## the reaction NH3* → NH2* + H* on Mo(110) precovered with 12.5 CO per nm², 1.12 nm² cell
harmonic transition-state theory on rev-vdW-DF2 results
remark: this method missed its lab check on clean surfaces' barriers
200 °C forward rate constant, log10(k/s⁻¹): 2.7
300 °C forward rate constant, log10(k/s⁻¹): 4.5
400 °C forward rate constant, log10(k/s⁻¹): 5.7